Calculated properties

## MgHg3S2Te2 [No. 160]
HSE06 results
mean atomic volume: 30 A^3/atom

## ordered Hg0.25Zn0.75Te [No. 156]
PBEsol results
wavenumber of the lowest-lying optical phonon at the Brillouin zone centre (negative if imaginary): 22.21 cm^-1

## Ba4PCl5 [No. 71]
MACE-MPA-0 (machine-learned potential) results
E_form: -2.3 eV/atom

## B4PAsSb2 [No. 38], biaxially strained by +0.75% in the (010) plane
PBEsol results
strain energy per atom: 1.609 meV/atom
average in-plane stress (tensile positive): 2.311 GPa

## Cs3KMoWO8 [No. 156]
AM05 results
remark: doubtful
mh* (harmonic average over directions): 4.648 m_0

## Sc2AlF9 [No. 164], biaxially strained by -2.4% in the (0001) plane
r2SCAN results
strain energy per atom: 6.376 meV/atom
average in-plane stress (tensile positive): -2.922 GPa

## MoNbAl6 [No. 12]
AM05 results
mean atomic volume: 15 A^3/atom

## WPd3 [No. 139], uniaxially strained by +1% along [110]
PET-OMAD-S (machine-learned potential) results
remark: without LO-TO splitting
ω_max(Γ): 217 cm^-1

## PbSnSSe [P2/m], -1% uniaxial strain along [100]
GAM results
strain energy per atom: 0.574 meV/atom
uniaxial stress (tension positive): -0.583 GPa

## LuWN3 [No. 40]
DD-RSH-CAM results
computed band-gap energy: 2.8 eV

## MoAl2 [No. 59]
r2SCAN results
density: 5.414 g/cc
average nearest-neighbour interatomic distance: 2.693 angstrom
length of lattice vector a: 3.293 angstrom
unit-cell edge length b: 3.296 angstrom
c-axis lattice parameter: 8.474 angstrom
average nearest-neighbor distance at the 12-coordinate Mo site: 2.826 angstrom

## γ-Si3N4 [Fd-3m], +0.8% uniaxial strain along [001]
PET-OMAD-S (machine-learned potential) results
strain energy per atom: 0.708 meV/atom
uniaxial stress (tension positive): 3.381 GPa

## ZrNi5 [Cmmm]
HSE06 results
average DOS within approximately ±0.2 eV of the Fermi level: 0.383 states/eV per atom

## BaCa3Pd [No. 107]
PBEsol results
isotropic shear modulus μ (Hill approximation): 11.00 GPa
Young's modulus (Voigt–Reuss–Hill average): 27.72 GPa
elastic constant C11: 43.86 GPa
elastic constant C12: 13.63 GPa
elastic constant C13: 9.92 GPa
elastic constant C33: 25.69 GPa

## Ga3AlAs2Sb2 [Pmm2], -0.8% biaxial strain in the (100) plane
HSE06 results
wavenumber of the lowest-lying optical phonon at the Brillouin zone centre (negative if imaginary): 55.34 cm^-1

## Ta2NbV3C3 [P3m1]
PBEsol results
isotropic shear modulus μ (Hill approximation): 103.3 GPa
Young's modulus (Voigt–Reuss–Hill average): 271.3 GPa
elastic constant C11: 459.7 GPa
elastic constant C12: 147.6 GPa
elastic constant C13: 127.9 GPa
elastic constant C33: 461.1 GPa

## RaMgAsH [No. 156]
PBEsol results
remark: doubtful
electron band mass: 0.28 m_0

## MnFe2Al3 [No. 123]
WC results
remark: doubtful: it includes the strain energy of another functional's geometry
E_form: -0.3 eV/atom

## Ba2FeInO6 [No. 225]
PBEsol+SOC results
remark: not the ground state
average DOS within approximately ±0.2 eV of the Fermi level: 0.157 states/eV per atom
maximum local spin moment: 2.330 Bohr magnetons
highest atom-resolved orbital moment mL in absolute value: 0.003 Bohr magnetons

## Hg4Cd3Se2Te5 [R3m]
Stillinger-Weber (force field) results
remark: without LO-TO splitting
ω_max(Γ): 236 cm^-1

## In5As4Sb [I-4], +2.4% shear strain between [001] and [110]
HSE06 results
computed band-gap energy: 0.2 eV

## ilmenite-type zinc tin trioxide [No. 148], biaxially strained by +3% in the (0001) plane
r2SCAN results
static k value: 16

## TiNbAl4 [No. 216], lattice parameters set to LuNbAl4 values
MACE-MPA-0 (machine-learned potential) results
wavenumber of the lowest-lying optical phonon at the Brillouin zone centre (negative if imaginary): 78.95 cm^-1

## MgCdSi2SbAs3 [P1]
HSE06 results
E_form: -0.2 eV/atom